Relaxed structures from a DFT study of Ir(cyclo[C(CH2CH2)CHCHCHCH]) adsorbed on Ir(100)

They can include metastable forms and reference structures, such as a clean host or a free molecule. Learned potentials proposed many of the starting structures, and made any amorphous part.

A slab (C7H8Ir81), relaxed in rev-vdW-DF2 with the first 48 atoms held:
96
Lattice="10.9144 0 0 0 10.9144 0 0 0 25" pbc="T T F"
Ir 0 0 6
Ir 2.729 0 6
Ir 5.457 0 6
Ir 8.186 0 6
Ir 0 2.729 6
Ir 2.729 2.729 6
Ir 5.457 2.729 6
Ir 8.186 2.729 6
Ir 0 5.457 6
Ir 2.729 5.457 6
Ir 5.457 5.457 6
Ir 8.186 5.457 6
Ir 0 8.186 6
Ir 2.729 8.186 6
Ir 5.457 8.186 6
Ir 8.186 8.186 6
Ir 1.364 1.364 7.929
Ir 4.093 1.364 7.929
Ir 6.822 1.364 7.929
Ir 9.55 1.364 7.929
Ir 1.364 4.093 7.929
Ir 4.093 4.093 7.929
Ir 6.822 4.093 7.929
Ir 9.55 4.093 7.929
Ir 1.364 6.822 7.929
Ir 4.093 6.822 7.929
Ir 6.822 6.822 7.929
Ir 9.55 6.822 7.929
Ir 1.364 9.55 7.929
Ir 4.093 9.55 7.929
Ir 6.822 9.55 7.929
Ir 9.55 9.55 7.929
Ir 0 0 9.859
Ir 2.729 0 9.859
Ir 5.457 0 9.859
Ir 8.186 0 9.859
Ir 0 2.729 9.859
Ir 2.729 2.729 9.859
Ir 5.457 2.729 9.859
Ir 8.186 2.729 9.859
Ir 0 5.457 9.859
Ir 2.729 5.457 9.859
Ir 5.457 5.457 9.859
Ir 8.186 5.457 9.859
Ir 0 8.186 9.859
Ir 2.729 8.186 9.859
Ir 5.457 8.186 9.859
Ir 8.186 8.186 9.859
Ir 1.364 1.373 11.818
Ir 4.097 1.364 11.81
Ir 6.816 1.373 11.825
Ir 9.546 1.371 11.82
Ir 1.357 4.107 11.807
Ir 4.097 4.085 11.835
Ir 6.83 4.099 11.807
Ir 9.548 4.094 11.816
Ir 1.376 6.833 11.846
Ir 4.087 6.823 11.846
Ir 6.822 6.818 11.816
Ir 9.556 6.82 11.815
Ir 1.362 9.54 11.815
Ir 4.091 9.543 11.83
Ir 6.831 9.545 11.798
Ir 9.552 9.55 11.812
Ir 2.701 0.004 13.637
Ir 10.908 0.002 13.629
Ir 0.002 2.734 13.636
Ir 8.181 2.733 13.638
Ir 2.726 5.44 13.645
Ir 5.467 5.448 13.64
Ir 8.189 5.458 13.641
Ir 10.912 5.456 13.641
Ir 5.485 8.189 13.629
Ir 8.19 8.185 13.636
Ir 10.901 8.19 13.643
Ir 8.184 10.91 13.633
Ir 2.724 2.73 13.696
Ir 5.454 2.72 13.715
Ir 2.737 8.221 13.742
Ir 5.483 10.898 13.671
Ir 4.067 1.303 15.42
C 2.892 8.345 15.881
H 3.955 8.175 16.121
H 2.345 7.438 16.182
H 1.374 9.875 16.25
C 2.334 9.535 16.675
H 5.321 9.963 16.918
C 3.206 10.738 16.921
H 1.671 1.46 17.099
C 4.635 10.793 17.075
C 2.715 1.161 17.162
C 5.022 1.219 17.413
C 3.827 2.022 17.476
H 6.039 1.562 17.582
H 3.772 3.079 17.72
H 2.086 9.154 17.689

A slab (C7H8Ir81), relaxed in rev-vdW-DF2 with the first 48 atoms held:
96
Lattice="10.9144 0 0 0 10.9144 0 0 0 25" pbc="T T F"
Ir 0 0 6
Ir 2.729 0 6
Ir 5.457 0 6
Ir 8.186 0 6
Ir 0 2.729 6
Ir 2.729 2.729 6
Ir 5.457 2.729 6
Ir 8.186 2.729 6
Ir 0 5.457 6
Ir 2.729 5.457 6
Ir 5.457 5.457 6
Ir 8.186 5.457 6
Ir 0 8.186 6
Ir 2.729 8.186 6
Ir 5.457 8.186 6
Ir 8.186 8.186 6
Ir 1.364 1.364 7.929
Ir 4.093 1.364 7.929
Ir 6.822 1.364 7.929
Ir 9.55 1.364 7.929
Ir 1.364 4.093 7.929
Ir 4.093 4.093 7.929
Ir 6.822 4.093 7.929
Ir 9.55 4.093 7.929
Ir 1.364 6.822 7.929
Ir 4.093 6.822 7.929
Ir 6.822 6.822 7.929
Ir 9.55 6.822 7.929
Ir 1.364 9.55 7.929
Ir 4.093 9.55 7.929
Ir 6.822 9.55 7.929
Ir 9.55 9.55 7.929
Ir 0 0 9.859
Ir 2.729 0 9.859
Ir 5.457 0 9.859
Ir 8.186 0 9.859
Ir 0 2.729 9.859
Ir 2.729 2.729 9.859
Ir 5.457 2.729 9.859
Ir 8.186 2.729 9.859
Ir 0 5.457 9.859
Ir 2.729 5.457 9.859
Ir 5.457 5.457 9.859
Ir 8.186 5.457 9.859
Ir 0 8.186 9.859
Ir 2.729 8.186 9.859
Ir 5.457 8.186 9.859
Ir 8.186 8.186 9.859
Ir 1.364 1.371 11.818
Ir 4.095 1.366 11.81
Ir 6.818 1.373 11.822
Ir 9.546 1.372 11.819
Ir 1.357 4.105 11.809
Ir 4.095 4.084 11.837
Ir 6.829 4.099 11.809
Ir 9.548 4.093 11.818
Ir 1.374 6.83 11.844
Ir 4.084 6.827 11.85
Ir 6.818 6.817 11.817
Ir 9.554 6.819 11.815
Ir 1.361 9.535 11.816
Ir 4.093 9.547 11.829
Ir 6.831 9.542 11.796
Ir 9.55 9.549 11.811
Ir 2.695 0.01 13.643
Ir 10.908 0 13.627
Ir 0.002 2.733 13.637
Ir 8.181 2.732 13.639
Ir 2.725 5.44 13.646
Ir 5.464 5.448 13.641
Ir 8.187 5.458 13.641
Ir 10.911 5.455 13.641
Ir 5.482 8.188 13.637
Ir 8.187 8.186 13.635
Ir 10.899 8.189 13.639
Ir 8.185 10.91 13.631
Ir 2.727 2.729 13.699
Ir 5.452 2.72 13.712
Ir 2.739 8.223 13.739
Ir 5.487 10.906 13.662
Ir 4.074 1.257 15.424
C 2.71 8.45 15.872
H 4.855 8.78 16.144
H 1.769 8.961 16.126
H 2.602 7.398 16.18
C 3.898 9.058 16.632
H 1.753 0.28 16.935
C 3.919 10.537 16.906
H 6.132 0.012 17.124
C 2.802 0.528 17.083
C 5.115 0.393 17.184
C 4.737 1.735 17.518
C 3.308 1.819 17.455
H 2.711 2.711 17.625
H 3.931 8.569 17.628
H 5.417 2.552 17.744

A slab (C7H8Ir81), relaxed in rev-vdW-DF2 with the first 48 atoms held:
96
Lattice="10.9144 0 0 0 10.9144 0 0 0 25" pbc="T T F"
Ir 0 0 6
Ir 2.729 0 6
Ir 5.457 0 6
Ir 8.186 0 6
Ir 0 2.729 6
Ir 2.729 2.729 6
Ir 5.457 2.729 6
Ir 8.186 2.729 6
Ir 0 5.457 6
Ir 2.729 5.457 6
Ir 5.457 5.457 6
Ir 8.186 5.457 6
Ir 0 8.186 6
Ir 2.729 8.186 6
Ir 5.457 8.186 6
Ir 8.186 8.186 6
Ir 1.364 1.364 7.929
Ir 4.093 1.364 7.929
Ir 6.822 1.364 7.929
Ir 9.55 1.364 7.929
Ir 1.364 4.093 7.929
Ir 4.093 4.093 7.929
Ir 6.822 4.093 7.929
Ir 9.55 4.093 7.929
Ir 1.364 6.822 7.929
Ir 4.093 6.822 7.929
Ir 6.822 6.822 7.929
Ir 9.55 6.822 7.929
Ir 1.364 9.55 7.929
Ir 4.093 9.55 7.929
Ir 6.822 9.55 7.929
Ir 9.55 9.55 7.929
Ir 0 0 9.859
Ir 2.729 0 9.859
Ir 5.457 0 9.859
Ir 8.186 0 9.859
Ir 0 2.729 9.859
Ir 2.729 2.729 9.859
Ir 5.457 2.729 9.859
Ir 8.186 2.729 9.859
Ir 0 5.457 9.859
Ir 2.729 5.457 9.859
Ir 5.457 5.457 9.859
Ir 8.186 5.457 9.859
Ir 0 8.186 9.859
Ir 2.729 8.186 9.859
Ir 5.457 8.186 9.859
Ir 8.186 8.186 9.859
Ir 1.374 1.357 11.835
Ir 4.093 1.356 11.825
Ir 6.813 1.357 11.835
Ir 9.55 1.368 11.802
Ir 1.359 4.1 11.812
Ir 4.093 4.107 11.812
Ir 6.827 4.1 11.811
Ir 9.55 4.099 11.803
Ir 1.356 6.827 11.806
Ir 4.093 6.831 11.812
Ir 6.829 6.827 11.806
Ir 9.55 6.82 11.798
Ir 1.368 9.561 11.837
Ir 6.818 9.561 11.837
Ir 9.55 9.552 11.81
Ir 4.093 9.559 11.866
Ir 8.21 0.011 13.642
Ir 10.891 0.011 13.642
Ir 8.206 2.739 13.633
Ir 10.895 2.739 13.633
Ir 2.721 5.473 13.626
Ir 5.465 5.473 13.626
Ir 8.192 5.455 13.633
Ir 10.909 5.455 13.633
Ir 8.203 8.181 13.631
Ir 10.897 8.181 13.63
Ir 2.736 2.756 13.653
Ir 5.45 2.756 13.652
Ir 2.631 8.131 13.696
Ir 5.554 8.13 13.697
Ir 2.676 0.076 13.818
Ir 5.511 0.076 13.817
Ir 4.092 9.293 15.311
C 3.342 2.393 15.658
C 4.847 2.394 15.658
C 2.906 0.971 15.836
C 5.285 0.973 15.834
C 4.097 0.206 16.335
H 1.944 0.805 16.332
H 6.248 0.809 16.329
H 2.84 3.16 16.264
H 5.348 3.162 16.263
C 4.069 8.983 17.345
H 3.146 8.44 17.599
H 4.955 8.391 17.621
C 4.102 10.458 17.733
H 5.01 10.734 18.291
H 3.225 10.773 18.321

A slab (C7H8Ir81), relaxed in rev-vdW-DF2 with the first 48 atoms held:
96
Lattice="10.9144 0 0 0 10.9144 0 0 0 25" pbc="T T F"
Ir 0 0 6
Ir 2.729 0 6
Ir 5.457 0 6
Ir 8.186 0 6
Ir 0 2.729 6
Ir 2.729 2.729 6
Ir 5.457 2.729 6
Ir 8.186 2.729 6
Ir 0 5.457 6
Ir 2.729 5.457 6
Ir 5.457 5.457 6
Ir 8.186 5.457 6
Ir 0 8.186 6
Ir 2.729 8.186 6
Ir 5.457 8.186 6
Ir 8.186 8.186 6
Ir 1.364 1.364 7.929
Ir 4.093 1.364 7.929
Ir 6.822 1.364 7.929
Ir 9.55 1.364 7.929
Ir 1.364 4.093 7.929
Ir 4.093 4.093 7.929
Ir 6.822 4.093 7.929
Ir 9.55 4.093 7.929
Ir 1.364 6.822 7.929
Ir 4.093 6.822 7.929
Ir 6.822 6.822 7.929
Ir 9.55 6.822 7.929
Ir 1.364 9.55 7.929
Ir 4.093 9.55 7.929
Ir 6.822 9.55 7.929
Ir 9.55 9.55 7.929
Ir 0 0 9.859
Ir 2.729 0 9.859
Ir 5.457 0 9.859
Ir 8.186 0 9.859
Ir 0 2.729 9.859
Ir 2.729 2.729 9.859
Ir 5.457 2.729 9.859
Ir 8.186 2.729 9.859
Ir 0 5.457 9.859
Ir 2.729 5.457 9.859
Ir 5.457 5.457 9.859
Ir 8.186 5.457 9.859
Ir 0 8.186 9.859
Ir 2.729 8.186 9.859
Ir 5.457 8.186 9.859
Ir 8.186 8.186 9.859
Ir 1.362 1.362 11.808
Ir 4.089 1.365 11.829
Ir 6.82 1.355 11.843
Ir 9.553 1.365 11.804
Ir 1.361 4.101 11.801
Ir 4.09 4.092 11.821
Ir 6.806 4.081 11.838
Ir 9.547 4.095 11.808
Ir 1.365 6.825 11.811
Ir 4.087 6.819 11.806
Ir 6.819 6.829 11.823
Ir 9.564 6.807 11.792
Ir 1.363 9.546 11.816
Ir 9.542 9.54 11.817
Ir 4.111 9.556 11.848
Ir 6.814 9.562 11.827
Ir 2.706 0.002 13.632
Ir 10.908 0 13.63
Ir 2.683 2.742 13.623
Ir 8.217 2.734 13.632
Ir 10.912 2.731 13.63
Ir 0.001 5.456 13.634
Ir 2.722 5.463 13.637
Ir 5.452 5.486 13.636
Ir 8.195 5.463 13.631
Ir -0.001 8.179 13.629
Ir 2.729 8.181 13.636
Ir 5.464 2.792 13.705
Ir 5.455 8.191 13.696
Ir 8.207 8.163 13.675
Ir 8.212 10.907 13.685
Ir 5.452 0.058 13.819
H 4.947 2.544 15.423
C 5.224 1.364 15.524
Ir 6.881 9.442 15.452
H 4.23 1.072 15.906
H 7.203 1.837 16.285
C 6.279 1.353 16.643
C 6.607 10.871 17.072
H 8.859 10.885 17.108
H 4.587 9.847 17.195
C 5.671 9.778 17.246
C 7.933 10.324 17.218
C 6.427 8.572 17.448
C 7.822 8.914 17.428
H 5.908 1.949 17.499
H 8.65 8.216 17.52
H 6.016 7.574 17.574

A slab (C7H8Ir81), relaxed in rev-vdW-DF2 with the first 48 atoms held:
96
Lattice="10.9144 0 0 0 10.9144 0 0 0 25" pbc="T T F"
Ir 0 0 6
Ir 2.729 0 6
Ir 5.457 0 6
Ir 8.186 0 6
Ir 0 2.729 6
Ir 2.729 2.729 6
Ir 5.457 2.729 6
Ir 8.186 2.729 6
Ir 0 5.457 6
Ir 2.729 5.457 6
Ir 5.457 5.457 6
Ir 8.186 5.457 6
Ir 0 8.186 6
Ir 2.729 8.186 6
Ir 5.457 8.186 6
Ir 8.186 8.186 6
Ir 1.364 1.364 7.929
Ir 4.093 1.364 7.929
Ir 6.822 1.364 7.929
Ir 9.55 1.364 7.929
Ir 1.364 4.093 7.929
Ir 4.093 4.093 7.929
Ir 6.822 4.093 7.929
Ir 9.55 4.093 7.929
Ir 1.364 6.822 7.929
Ir 4.093 6.822 7.929
Ir 6.822 6.822 7.929
Ir 9.55 6.822 7.929
Ir 1.364 9.55 7.929
Ir 4.093 9.55 7.929
Ir 6.822 9.55 7.929
Ir 9.55 9.55 7.929
Ir 0 0 9.859
Ir 2.729 0 9.859
Ir 5.457 0 9.859
Ir 8.186 0 9.859
Ir 0 2.729 9.859
Ir 2.729 2.729 9.859
Ir 5.457 2.729 9.859
Ir 8.186 2.729 9.859
Ir 0 5.457 9.859
Ir 2.729 5.457 9.859
Ir 5.457 5.457 9.859
Ir 8.186 5.457 9.859
Ir 0 8.186 9.859
Ir 2.729 8.186 9.859
Ir 5.457 8.186 9.859
Ir 8.186 8.186 9.859
Ir 1.364 1.372 11.809
Ir 4.079 1.372 11.807
Ir 6.819 1.367 11.814
Ir 9.562 1.368 11.806
Ir 1.368 4.088 11.809
Ir 4.096 4.092 11.826
Ir 6.82 4.096 11.841
Ir 9.546 4.087 11.828
Ir 1.364 6.818 11.806
Ir 4.094 6.825 11.822
Ir 6.83 6.836 11.82
Ir 9.548 6.817 11.835
Ir 1.362 9.543 11.794
Ir 6.82 9.549 11.836
Ir 9.539 9.533 11.831
Ir 4.09 9.553 11.819
Ir 0 2.734 13.641
Ir 2.728 2.736 13.64
Ir 0.024 5.451 13.638
Ir 2.716 5.459 13.638
Ir 0.031 8.182 13.638
Ir 2.707 8.181 13.636
Ir 0.021 10.911 13.622
Ir 2.706 10.911 13.623
Ir 5.343 0.014 13.689
Ir 8.3 0.016 13.676
Ir 5.448 2.736 13.703
Ir 8.177 2.725 13.704
Ir 5.46 5.492 13.688
Ir 8.182 5.45 13.682
Ir 5.446 8.19 13.675
Ir 8.213 8.242 13.778
Ir 6.821 1.016 15.332
C 7.505 5.855 15.682
C 6.049 6.206 15.651
C 5.958 7.713 15.703
C 8.249 7.118 15.773
C 7.346 8.247 15.861
H 9.269 7.154 16.159
H 7.83 4.991 16.271
H 5.376 5.65 16.317
H 5.168 8.15 16.326
H 8.771 9.637 16.653
C 7.716 9.372 16.82
C 6.87 10.654 16.935
H 5.812 10.42 17.158
H 7.259 0.331 17.788
H 7.677 8.891 17.823
